F occupying the oxygen site in a-InGaZnO4, at an O site originally bonded to Ga at 1.86 Å, Zn at 1.97 Å, In at 2.21 Å
functional: HISS
remark: a learned potential made the glass; not checked against measurements; one site in one model; includes a lasting rearrangement of the glass
(+/-) level's depth below the conduction band minimum: -0.70 eV